First-principles data

| compound | measured | functional | modulus of elasticity in shear [GPa] | E-modulus [GPa] | transverse contraction ratio | crystallographic density Dx [g cm⁻³] | modulus of hydrostatic compression [GPa] | universal anisotropy factor AU |
|---|---|---|---|---|---|---|---|---|
| umbite (K₂ZrSi₃O₉·H₂O) | density 2.79 g/cm³ (umbite, single crystal) | r2SCAN meta-GGA | 35.1 | 84.4 | 0.20 | 2.80 | 45.7 | 0.40 |